First-principles data

formula	case	theory	remark	Se 3d5/2 binding energy (referenced to the vacuum level of the adsorbate-free surface, calibrated to one measured line) [eV]
(101) face of alpha-cristobalite SiO2 carrying 4.9 hydroxyls per square nanometre as single silanols	Se atom (in C3H9ClSbSeSi; bonded to Si and Sb; accepting an H bond from O) of the adsorbed product of the step O-SbCl2* + Se(SiMe3)2 → O-SbCl(Se(SiMe3))* + SiMe3Cl (earlier: SbCl3 binds at O-H and loses Cl as HCl), surface coverage 0.61 nm⁻²	r²SCAN ΔSCF on r²SCAN+rVV10 geometries	its lab check passed, but had no case like this; its calibration, in a metal, may not carry over; the product may have lower forms; less sure, as electrons probably drifted into a level that the hole pulls down	59.90